DFT results

Q: What does r²SCAN+rVV10 give for the hexagonal ZnO(0001)A/cubic Si(111) heterointerface, lattice match 2 (remark: this method missed its lab check)?
A: The conduction band discontinuity ΔE<sub>c</sub> (positive if higher in ZnO) is 0.05 eV.

Q: What does r2SCAN meta-GGA give for LaGe on InAlP2(110)?
A: The γ<sub>int</sub> is -0.18 J/m².

Q: What does r²SCAN+rVV10 give for rhombohedral Zn<sub>2</sub>SiO<sub>4</sub>(11-20) deposited on tetragonal GeO<sub>2</sub>(100)?
A: The W<sub>sep</sub> is 1.04 J/m², the shortest distance across the interface is 1.81 Å and the interfacial dipole shift is -0.02 eV.

Q: What does r²SCAN+rVV10 with HSE06 band edges give for the hexagonal Ti<sub>2</sub>GaC(0001)/orthorhombic ZrO<sub>2</sub>(100) interface (remark: this method failed a lab check: a barrier's change between two metals on one substrate)?
A: The electron injection barrier is 0.81 eV and the hole injection barrier is 4.69 eV.